## ordered InP0.25As0.25Sb0.5(11-20) slab [P3m1], thickness t = 6.6 Å
GGA-PBEsol results
surface energy γ: 0.43 J/m²

## RhBi2(0 0 1) slab [P2_1/c], thickness t = 12.3 Å
GGA-PBEsol results
surface energy γ: 0.82 J/m²